Computed values

VTiSi₄ [F222, No. 22] | r²SCAN | average DOS within approximately ±0.2 eV of the Fermi level: 0.316 states/eV per atom